DFT results

- AgIr₂PtW₄ in Pmm2: DFT (r2SCAN) longest distance from Ir to its first shell of neighbours 2.857 Å
- IrV₅ in Cmmm, at 2 GPa: DFT (r2SCAN) longest distance from Ir to its first shell of neighbours 2.603 Å, change in volume -0.840 %
- Al₃Ir₇ in C2/m, +1% biaxial strain in the (010) plane: DFT (r2SCAN) longest distance from Ir to its first shell of neighbours 3.028 Å, strain normal to the (010) plane -0.959 %
- Co₂Ir₃W in C2/m, -0.75% uniaxial strain along [001]: DFT (PBEsol) longest distance from Ir to its first shell of neighbours 2.749 Å, mean transverse strain 0.266 %